{"compound": "Mn6CaO12", "space_group": "P-1", "method": "r2SCAN+U", "remark": "the magnetic order is undecided", "maximum on-site magnetic moment [μ_B]": 3.35, "saturation magnetisation μ_0M_s [T]": 0.90, "energy by which FM order is favored over the best competing order [meV per magnetic atom]": 0.0}
{"compound": "CrAlBeO4", "space_group": "Pnma", "method": "r2SCAN+U", "maximum on-site magnetic moment [μ_B]": 2.39, "saturation magnetisation μ_0M_s [T]": 0.00, "energy by which FM order is favored over the best competing order [meV per magnetic atom]": -65}
{"compound": "Ga2Co6Se7S2", "space_group": "F222", "method": "r²SCAN", "maximum on-site magnetic moment [μ_B]": 2.22}
{"compound": "RuCrO4", "space_group": "P-421m", "method": "r2SCAN+U", "maximum on-site magnetic moment [μ_B]": 2.26, "saturation magnetisation μ_0M_s [T]": 0.00, "modulus of the electron spin polarization P(E_F) [%]": 0.0}
{"compound": "NaFeCr2O8", "space_group": "C2/m", "method": "r²SCAN", "maximum on-site magnetic moment [μ_B]": 3.84, "saturation magnetisation μ_0M_s [T]": 0.00, "energy by which FM order is favored over the best competing order [meV per magnetic atom]": -17}
{"compound": "Cs2NiSnCl6", "space_group": "Fm-3m", "method": "r2SCAN+rVV10", "maximum on-site magnetic moment [μ_B]": 1.52, "saturation magnetisation μ_0M_s [T]": 0.00, "energy by which FM order is favored over the best competing order [meV per magnetic atom]": -53.8}
{"compound": "VK2Br4", "space_group": "Pbam", "method": "GGA-PBE", "maximum on-site magnetic moment [μ_B]": 2.54, "saturation magnetisation μ_0M_s [T]": 0.00, "energy by which FM order is favored over the best competing order [meV per magnetic atom]": 0.0}
{"compound": "Ni5Zr", "space_group": "P6/mmm", "method": "GGA-PBE", "maximum on-site magnetic moment [μ_B]": 0.29, "saturation magnetisation μ_0M_s [T]": 0.17, "modulus of the electron spin polarization P(E_F) [%]": 33, "energy by which FM order is favored over the best competing order [meV per magnetic atom]": 4}
{"compound": "Mn4CsAsTe3", "space_group": "C2/m", "method": "r2SCAN+rVV10", "maximum on-site magnetic moment [μ_B]": 4.19, "saturation magnetisation μ_0M_s [T]": 0.00, "energy by which FM order is favored over the best competing order [meV per magnetic atom]": -374.4}
{"compound": "MoTaBa2O6", "space_group": "R-3m", "method": "r²SCAN", "maximum on-site magnetic moment [μ_B]": 1.34, "saturation magnetisation μ_0M_s [T]": 0.00, "energy by which FM order is favored over the best competing order [meV per magnetic atom]": -312}
{"compound": "Cu2GdI5", "space_group": "I4/m", "method": "r2SCAN+rVV10", "maximum on-site magnetic moment [μ_B]": 7.00, "saturation magnetisation μ_0M_s [T]": 0.00, "energy by which FM order is favored over the best competing order [meV per magnetic atom]": -2}
{"compound": "MnO2H", "space_group": "Pmn21", "method": "r2SCAN+rVV10", "maximum on-site magnetic moment [μ_B]": 3.22, "saturation magnetisation μ_0M_s [T]": 0.00, "energy by which FM order is favored over the best competing order [meV per magnetic atom]": -60}
{"compound": "Rh2SrSb2", "space_group": "I4/mmm", "method": "r²SCAN", "maximum on-site magnetic moment [μ_B]": 0.38, "saturation magnetisation μ_0M_s [T]": 0.09, "modulus of the electron spin polarization P(E_F) [%]": 8, "energy by which FM order is favored over the best competing order [meV per magnetic atom]": 1}
{"compound": "MnLi3H5", "space_group": "P4/mbm", "method": "r²SCAN", "maximum on-site magnetic moment [μ_B]": 1.90, "saturation magnetisation μ_0M_s [T]": 0.00, "modulus of the electron spin polarization P(E_F) [%]": 0.0, "energy by which FM order is favored over the best competing order [meV per magnetic atom]": -1}
{"compound": "Fe2RbS3", "space_group": "Cmcm", "method": "GGA-PBE", "maximum on-site magnetic moment [μ_B]": 2.31, "saturation magnetisation μ_0M_s [T]": 0.00, "energy by which FM order is favored over the best competing order [meV per magnetic atom]": -219}
{"compound": "BaRuSi", "space_group": "P4/nmm", "method": "r2SCAN+rVV10", "maximum on-site magnetic moment [μ_B]": 0.04, "saturation magnetisation μ_0M_s [T]": 0.02, "modulus of the electron spin polarization P(E_F) [%]": 15, "energy by which FM order is favored over the best competing order [meV per magnetic atom]": 4.5}
{"compound": "Pd6RhCo", "space_group": "Fm-3m", "method": "r²SCAN", "maximum on-site magnetic moment [μ_B]": 2.36, "saturation magnetisation μ_0M_s [T]": 0.50, "modulus of the electron spin polarization P(E_F) [%]": 29, "energy by which FM order is favored over the best competing order [meV per magnetic atom]": 33}
{"compound": "MnFe3B", "space_group": "Pm-3m", "method": "r²SCAN", "maximum on-site magnetic moment [μ_B]": 3.85, "saturation magnetisation μ_0M_s [T]": 2.25, "modulus of the electron spin polarization P(E_F) [%]": 41, "energy by which FM order is favored over the best competing order [meV per magnetic atom]": 62.4}
{"compound": "NiBa2LiO4", "space_group": "I-4", "method": "r2SCAN+U", "maximum on-site magnetic moment [μ_B]": 1.88, "saturation magnetisation μ_0M_s [T]": 0.29, "energy by which FM order is favored over the best competing order [meV per magnetic atom]": 5}
{"compound": "VCs2F4", "space_group": "I4/mmm", "method": "GGA-PBEsol", "maximum on-site magnetic moment [μ_B]": 2.15, "saturation magnetisation μ_0M_s [T]": 0.00, "energy by which FM order is favored over the best competing order [meV per magnetic atom]": -43}
{"compound": "RhNiF7", "space_group": "Imma", "method": "r2SCAN+U", "maximum on-site magnetic moment [μ_B]": 1.64, "saturation magnetisation μ_0M_s [T]": 0.00, "modulus of the electron spin polarization P(E_F) [%]": 99, "energy by which FM order is favored over the best competing order [meV per magnetic atom]": -26}
{"compound": "MnLaGeH", "space_group": "P4/nmm", "method": "r²SCAN", "maximum on-site magnetic moment [μ_B]": 3.83, "saturation magnetisation μ_0M_s [T]": 0.00, "modulus of the electron spin polarization P(E_F) [%]": 0.0, "energy by which FM order is favored over the best competing order [meV per magnetic atom]": -279}
{"compound": "CuMn2O4H", "space_group": "C2/m", "method": "r²SCAN", "maximum on-site magnetic moment [μ_B]": 3.25, "saturation magnetisation μ_0M_s [T]": 0.00, "energy by which FM order is favored over the best competing order [meV per magnetic atom]": -55}
{"compound": "Mn2CsAsS", "space_group": "Cmcm", "method": "r2SCAN+rVV10", "maximum on-site magnetic moment [μ_B]": 3.92, "saturation magnetisation μ_0M_s [T]": 0.00, "energy by which FM order is favored over the best competing order [meV per magnetic atom]": -470}